DFT-HSE06 gives the nitrogen-fluorine pair (N_O–F_O) in C-type Sc2O3 (lowest formation energy configuration for each q) (remark: not checked against measurements) a lowest principal value of the elastic dipole (positive if it expands the crystal) (charge 0) of 2.9 eV, a middle principal value of the elastic dipole (positive if it expands the crystal) (charge 0) of 3.8 eV and a highest principal value of the elastic dipole (positive if it expands the crystal) (charge 0) of 5.4 eV.
DD-r²SCAN gives gold on the silicon site in 3C-SiC (F-43m) (lowest formation energy configuration for each q) (remark: the spin is unsure; not checked against measurements) a lowest principal value of the elastic dipole (positive if it expands the crystal) (charge -1, Fermi level at the valence band top) of 11.1 eV, a middle principal value of the elastic dipole (positive if it expands the crystal) (charge -1, Fermi level at the valence band top) of 11.1 eV and a highest principal value of the elastic dipole (positive if it expands the crystal) (charge -1, Fermi level at the valence band top) of 19.2 eV.
DD-r²SCAN predicts that the zinc-carbon pair (Zn_Si–C_Si) in Si (lowest formation energy configuration for each q) has a lowest principal value of the elastic dipole (positive if it expands the crystal) (charge -1, Fermi level at the valence band top) of -19.3 eV, a middle principal value of the elastic dipole (positive if it expands the crystal) (charge -1, Fermi level at the valence band top) of -12.5 eV and a highest principal value of the elastic dipole (positive if it expands the crystal) (charge -1, Fermi level at the valence band top) of -9.1 eV.
DFT-r2SCAN gives the iron-boron pair (Fe_Ga–B_Ga) in GaN (lowest formation energy configuration for each q) (remark: not checked against measurements) a lowest principal value of the elastic dipole (positive if it expands the crystal) (charge +1, Fermi level at the valence band top) of -15.4 eV, a middle principal value of the elastic dipole (positive if it expands the crystal) (charge +1, Fermi level at the valence band top) of -11.6 eV and a highest principal value of the elastic dipole (positive if it expands the crystal) (charge +1, Fermi level at the valence band top) of -1.7 eV.
DD-r²SCAN predicts that Hf on Al's site next to a vacancy of Al in rhombohedral LaAlO3 (R-3c) (in its lowest form at each charge) (remark: rough, as the host's stress is far from linear; not checked against measurements) has a lowest principal value of the elastic dipole (positive if it expands the crystal) (charge -2, Fermi level at the valence band top) of 29.6 eV, a middle principal value of the elastic dipole (positive if it expands the crystal) (charge -2, Fermi level at the valence band top) of 30.8 eV and a highest principal value of the elastic dipole (positive if it expands the crystal) (charge -2, Fermi level at the valence band top) of 32.5 eV.
DFT-r2SCAN predicts that the vacancy-nickel pair (V_Ta–Ni_Ta) in θ-TaN (P-6m2) (most stable configuration on the diffusion path) (remark: a rival form or path lies close; not checked against measurements) has a lowest principal value of the elastic dipole (positive if it expands the crystal) of -17.8 eV, a middle principal value of the elastic dipole (positive if it expands the crystal) of -5.6 eV and a highest principal value of the elastic dipole (positive if it expands the crystal) of -5.6 eV.
DD-r²SCAN predicts that the vacancy-zinc pair (V_In–Zn_In) in bixbyite In2O3 (Ia-3) (lowest formation energy configuration for each q) (remark: the supercell may bias an open shell's anisotropy; not checked against measurements) has a lowest principal value of the elastic dipole (positive if it expands the crystal) (charge -1, Fermi level at the valence band top) of -8.0 eV, a middle principal value of the elastic dipole (positive if it expands the crystal) (charge -1, Fermi level at the valence band top) of 0.2 eV and a highest principal value of the elastic dipole (positive if it expands the crystal) (charge -1, Fermi level at the valence band top) of 2.4 eV.
HSEsol predicts that Lu on Hf's site next to Sn on Hf's site in monoclinic HfO2 (P21/c) (in its lowest form at each charge) (remark: the supercell may bias an open shell's anisotropy; not checked against measurements) has a lowest principal value of the elastic dipole (positive if it expands the crystal) (charge 0) of 4.4 eV, a middle principal value of the elastic dipole (positive if it expands the crystal) (charge 0) of 9.6 eV and a highest principal value of the elastic dipole (positive if it expands the crystal) (charge 0) of 13.0 eV.